Calculated properties

According to DFT (LDA), a slab model of the (110) surface of MnNi₃Ga (about 8 Å thick, orientation given in the ordered crystal's axes, with gold in place of the outermost nickel) has an E_vac − EF of 4.94 eV. According to DFT (PBEsol), GdAgIn (P6̄2m, hexagonal) has a density of electronic states g(E) within roughly 0.4 eV on either side of the Fermi level of 1.062 states/eV per atom, a degree of spin polarisation around EF of -50.32 % and a largest on-site spin moment of 6.808 Bohr magnetons.